crystal, functional, remark, thermochemical threshold at 0 K [eV]
gas-phase dissociative electron attachment e⁻ + Mo(EtCp)(NO) → Mo(EtCp) + NO⁻, ωB97M-V//ωB97X-D3(BJ), not checked against measurements; a ground state's spin is unsure, 3.14